## low-density amorphous form of SiO<sub>2</sub>, one Cl2 molecule
PBE0-D3(BJ) on r2SCAN+rVV10 geometries results
remark: not checked against measurements; the glass is a bond-switching model
solution energy at the lowest site (from the free gas, negative if bound, median over 5 cells): -0.50 eV